DFT results

Q: What does PBEsol give for P in place of an interfacial Ni atom in the NiAl(110)/Ru(0001) coincidence cell (1 solute per 0.93 nm², 8:15 surface unit cell match, twist angle 30°, Ru strain -0.2% and -2.2%) (remark: not checked against measurements; an idealized interface, with no sites tried inside the Ru)?
A: The E_seg at the most stable segregation site, relative to a substitutional site in bulk NiAl (negative if bound) is -2.11 eV.